Simulation summary

We ran r2SCAN+rVV10 on monoclinic MnNb2Se6 (#12) and found that its shortest contact between layers is 3.54 Å.
We ran r2SCAN+rVV10 on monoclinic CrSbSe3 (#11) and found that its shortest contact between layers is 3.82 Å.
When monoclinic NiCo2Nb4Se12 (#12) is calculated with r2SCAN+rVV10, the shortest contact between layers is 3.48 Å.
When orthorhombic ZrSe5 (#63) is calculated with r2SCAN+rVV10, the shortest contact between layers is 3.94 Å.